Calculations on Y12Ni5Bi (No. 71) with DFT-r2SCAN yield a n(Bi 6p) per atom summed over filled states of 3.9 and a normalized first moment of the occupied Bi 6p projected density of states about E_F of -3.03 eV.
Calculations on Cu5As (P-62m) with DFT-r2SCAN yield a n(Cu 3d) per atom summed over filled states of 9.8, a normalized first moment of the occupied Cu 3d projected density of states about E_F of -3.10 eV, a n(As 4s) per atom summed over filled states of 1.8, a normalized first moment of the occupied As 4s projected density of states about E_F of -11.53 eV, a n(As 4p) per atom summed over filled states of 4.1 and a normalized first moment of the occupied As 4p projected density of states about E_F of -4.82 eV.
Calculations on Pd5AuIn6 (No. 65) with DFT-r2SCAN yield a n(Pd 4d) per atom summed over filled states of 9.4, a normalized first moment of the occupied Pd 4d projected density of states about E_F of -3.32 eV, a n(Au 5d) per atom summed over filled states of 9.6, a normalized first moment of the occupied Au 5d projected density of states about E_F of -5.37 eV, a n(In 5s) per atom summed over filled states of 1.0 and a normalized first moment of the occupied In 5s projected density of states about E_F of -6.72 eV.
Calculations on RuIrGa2 (No. 123) with DFT-r2SCAN yield a n(Ga 4p) per atom summed over filled states of 2.1 and a normalized first moment of the occupied Ga 4p projected density of states about E_F of -4.57 eV.
Calculations on Sr2Co(CO3)F5 (No. 14) with r2SCAN+U yield a n(F 2p) per atom summed over filled states of 5.7 and a band center ε_2p − E_VBM of occupied F states of -3.46 eV.
With DFT-r2SCAN, we obtain for Ca11AlAs9 (No. 45) a n(Al 3p) per atom summed over filled states of 2.0, a n(As 4s) per atom summed over filled states of 1.7, a band center ε_4s − E_VBM of occupied As states of -9.82 eV, a n(As 4p) per atom summed over filled states of 4.7 and a band center ε_4p − E_VBM of occupied As states of -1.71 eV.
Calculations on KTlUI6 (P-31c) with r2SCAN+U yield a n(K 3p) per atom summed over filled states of 6.0, a band center ε_3p − E_VBM of occupied K states of -13.22 eV, a n(Tl 6s) per atom summed over filled states of 2.0, a band center ε_6s − E_VBM of occupied Tl states of -3.72 eV, a n(Tl 6p) per atom summed over filled states of 0.9 and a n(U 6d) per atom summed over filled states of 2.4.
With r2SCAN+rVV10, we obtain for K4PI (No. 62) a n(K 3p) per atom summed over filled states of 6.0, a band center ε_3p − E_VBM of occupied K states of -15.03 eV, a n(P 3p) per atom summed over filled states of 4.8, a band center ε_3p − E_VBM of occupied P states of -0.41 eV, a n(I 5p) per atom summed over filled states of 5.7 and a band center ε_5p − E_VBM of occupied I states of -4.32 eV.
With DFT-r2SCAN, we obtain for La2Cu3AuAl4 (No. 115) a n(Au 5d) per atom summed over filled states of 9.5, a normalized first moment of the occupied Au 5d projected density of states about E_F of -5.39 eV, a n(Al 3p) per atom summed over filled states of 2.4 and a normalized first moment of the occupied Al 3p projected density of states about E_F of -2.58 eV.
With r2SCAN+rVV10, we obtain for BiIn3Br6 (No. 14) a n(Bi 6s) per atom summed over filled states of 2.0, a band center ε_6s − E_VBM of occupied Bi states of -10.52 eV, a n(Bi 6p) per atom summed over filled states of 2.0, a n(In 5s) per atom summed over filled states of 1.9, a band center ε_5s − E_VBM of occupied In states of -2.71 eV and a n(In 5p) per atom summed over filled states of 0.9.
With DFT-r2SCAN, we obtain for Sr5Ga6 (Cmmm) a n(Ga 4s) per atom summed over filled states of 1.3, a normalized first moment of the occupied Ga 4s projected density of states about E_F of -5.99 eV, a n(Ga 4p) per atom summed over filled states of 2.8 and a normalized first moment of the occupied Ga 4p projected density of states about E_F of -1.63 eV.
Calculations on AcNiZn (P-6m2) with DFT-r2SCAN yield a n(Ac 6d) per atom summed over filled states of 2.6, a normalized first moment of the occupied Ac 6d projected density of states about E_F of -2.35 eV, a n(Ac 5f) per atom summed over filled states of 0.5, a normalized first moment of the occupied Ac 5f projected density of states about E_F of -2.00 eV, a n(Ni 3d) per atom summed over filled states of 8.9 and a normalized first moment of the occupied Ni 3d projected density of states about E_F of -1.56 eV.
With DFT-r2SCAN, we obtain for NiSnSe4 (Imma) a n(Ni 3d) per atom summed over filled states of 8.6, a normalized first moment of the occupied Ni 3d projected density of states about E_F of -2.78 eV, a n(Sn 5s) per atom summed over filled states of 1.3, a normalized first moment of the occupied Sn 5s projected density of states about E_F of -7.87 eV, a n(Sn 5p) per atom summed over filled states of 2.1 and a n(Se 4p) per atom summed over filled states of 4.4.
With DFT-r2SCAN, we obtain for Nb5B2Sb (No. 140) a n(Nb 4d) per atom summed over filled states of 4.2, a normalized first moment of the occupied Nb 4d projected density of states about E_F of -2.56 eV, a n(B 2p) per atom summed over filled states of 2.5, a normalized first moment of the occupied B 2p projected density of states about E_F of -3.33 eV, a n(Sb 5s) per atom summed over filled states of 1.3 and a normalized first moment of the occupied Sb 5s projected density of states about E_F of -11.12 eV.
With r2SCAN+rVV10, we obtain for C5H4CoNO3P (No. 14) a n(C 2p) per atom summed over filled states of 2.6, a band center ε_2p − E_VBM of occupied C states of -5.58 eV, a n(P 3p) per atom summed over filled states of 1.2, a band center ε_3p − E_VBM of occupied P states of -6.56 eV, a n(O 2p) per atom summed over filled states of 5.1 and a band center ε_2p − E_VBM of occupied O states of -4.35 eV.
With DFT-r2SCAN, we obtain for NaSiON (No. 29) a n(Si 3p) per atom summed over filled states of 1.1, a band center ε_3p − E_VBM of occupied Si states of -4.40 eV, a n(O 2p) per atom summed over filled states of 5.2, a band center ε_2p − E_VBM of occupied O states of -2.21 eV, a n(N 2p) per atom summed over filled states of 4.6 and a band center ε_2p − E_VBM of occupied N states of -3.41 eV.